{"formula": "WCp adsorbed on W(110)", "xc": "rev-vdW-DF2", "shortest bond from adsorbate W to surface W [angstrom]": 2.52, "length of the longest W-C bond within the adsorbed species [angstrom]": 2.44, "longest carbon-carbon bond length in the adsorbate [angstrom]": 1.43}